Simulation summary

[rev-vdW-DF2] GaIr2Ti (#225): lowest ω_opt(Γ) (< 0 if imaginary) = -39.22 cm^-1